[r2SCAN] AuInSn(0001) slab in R-3m, #166, 15.3 Å film: work function = 4.3 eV
[PBE] tetragonal scheelite BVO (remark: doubtful: it includes the strain energy of another functional's geometry): formation energy = -2.0 eV/atom
[BLYP] HfZrSeS3, sheet: electron affinity = 5.0 eV
[PBE] CoAg(11-20) slab in P-6m2, #187, 5.3 Å film: work function = 4.0 eV
[PBE] BaSeS in Cc, #9: lattice constant a = 9.522 Å, lattice constant b = 4.913 Å, lattice constant c = 9.283 Å, density = 4.296 g/cm³, mean distance to the nearest neighbour = 2.600 Å, β of the conventional cell = 117.8 °
[r²SCAN+SOC] TaWN2 in P-6m2, #187: density of states within about 0.2 eV of the Fermi level = 0.409 states/eV per atom, mean Fermi velocity = 5.113 10⁵ m/s
[PBE+D3] ordered In0.5Ga0.5P(11-20) slab in P3m1, #156, 8.0 Å film: electron affinity = 3.7 eV
[PBE] β-yttrium pyrosilicate(110) slab, 5.4 Å film: electron affinity = 2.4 eV
[RPBE] HfTiN2 in P4/mmm, (110) surface, 4.4 Å film: work function = 2.5 eV
[PBE0@PBE] HfZr2SiO8 in I-4, #82, neutral oxygen monovacancy (4-fold site), 24-atom cell: computed widest gap near the Fermi level = 4.112 eV, computed gap between filled and empty levels = 4.112 eV
[SevenNet-l3i5 (machine-learned potential)] ordered In0.25Al0.5Ga0.25As0.25P0.25Sb0.5 in Cm, #8: shear modulus (Hill average) = 24.60 GPa, Young's modulus (Hill average) = 64.13 GPa, highest zone-centre vibration of the computed cell = 346.4 cm⁻¹, energy of mixing from InGa3AsPSb2 and InAl3AsPSb2 in the Cm structure = 1.946 meV/atom
[r²SCAN+D3(BJ)] ordered W0.5Mo0.5SSe in Cm, #8, antimony-on-sulfur substitution (next to 1 Mo and 2 W), 1 in 12: lattice constant a = 12.76 Å, lattice constant b = 3.258 Å, lattice constant c = 5.643 Å, mean distance from the doped site to its 3 nearest neighbours = 2.712 Å, change in volume per atom = 1.162 %